{"compound": "initially bare Si(100), with buckled dimers (p(2×2)), after adding 10.2 Cl per nm²", "system": "one impact of a neutral 15 eV Ar atom, incident along the normal, aimed at a point 0.1 Å from the middle of the widest gap between the top atoms, on a line that passes 0.29 Å from Cl 1.1 Å below the top and 0.60 Å from Si 3.0 Å below the top, slab at 0 K, depths below the host's highest atom, negative above it", "method": "r2SCAN molecular dynamics", "remark": "one trajectory, not a mean", "projectile–nearest-atom separation at 89.6 fs [Å]": 3.06, "projectile–nearest-atom separation at 128.6 fs [Å]": 3.11, "projectile–nearest-atom separation at 206.6 fs [Å]": 3.91, "projectile–nearest-atom separation at 284.6 fs [Å]": 3.38, "projectile–nearest-atom separation at 323.6 fs [Å]": 3.37, "projectile–nearest-atom separation at 407.6 fs [Å]": 4.01}
{"compound": "HfO₂(1̄11) (monoclinic, clean surface)", "system": "one impact of a neutral 25 eV Ne atom, projectile launched perpendicular to the surface, aimed to miss oxygen 1.2 Å deep by 0.80 Å and hafnium 1.2 Å deep by 1.59 Å, 0 K substrate, depths taken from the highest host atom, negative above it", "method": "r2SCAN molecular dynamics", "remark": "one trajectory, not a mean", "projectile–nearest-atom separation at 27.1 fs [Å]": 1.71, "projectile–nearest-atom separation at 35.6 fs [Å]": 1.94, "projectile–nearest-atom separation at 68 fs [Å]": 1.75, "projectile–nearest-atom separation at 100.6 fs [Å]": 2.11, "projectile–nearest-atom separation at 127.2 fs [Å]": 2.24, "projectile–nearest-atom separation at 211.2 fs [Å]": 2.19}
{"compound": "F-bearing amorphous Al₂O₃, rearranged", "system": "one impact of a neutral 50 eV Ar atom, impinging along the normal, 0.1 Å off the middle of the widest gap between top atoms, lateral distances 0.39 Å to Al sitting 1.4 Å below the top and 1.55 Å to O sitting 0.9 Å below the top, 0 K slab, depths referenced to the host's top atom (positive below, negative above)", "method": "r2SCAN molecular dynamics", "remark": "one trajectory, not a mean; a learned potential made the glass", "projectile–nearest-atom separation at 0.8 fs [Å]": 3.70, "projectile–nearest-atom separation at 5 fs [Å]": 3.13, "projectile–nearest-atom separation at 9.2 fs [Å]": 2.57, "projectile–nearest-atom separation at 13.4 fs [Å]": 1.94, "projectile–nearest-atom separation at 18.6 fs [Å]": 1.37, "projectile–nearest-atom separation at 19.6 fs [Å]": 1.35}